Calculations on ordered Al0.5Ga0.5N [P3m1] with DFT (PBE) yield an electron effective mass of 0.23 m_e.
Calculations on Bi2 Mg1 Ti1 Zr2 [Immm] with DFT (PBE) yield a density of states within about 0.2 eV of the Fermi level of 0.658 states/eV per atom.